First-principles data

* Pb2Sn2TeSSe2 in Pm: PET-OMAD-S (machine-learned potential) volume 28.3 Å³/atom
* zirconium titanium oxide Zr₃TiO₈ in P4̄3m, cubic: DFT-LDA volume 10.5 Å³/atom